DFT results

According to r2SCAN on HSE06 geometries, a pair made of the oxygen vacancy and a titanium substitutional on zirconium in baddeleyite (ZrO2) (charge +1, spin 1/2, on the O site with 3 Zr at a mean 2.09 Å, about C1 symmetry, nucleus: Zr with 6 O at 2.00 to 2.25 Å, 3.59 Å from the atom with the most spin) (remark: hardly checked against measurements for such a metal; the isotropic part is numerically unsure by about 3 MHz; the isotropic part lacks core polarization; in a test radical the isotropic part was over 25% off the all-electron value) has an isotropic ⁹¹Zr hyperfine coupling a of 6.07 MHz.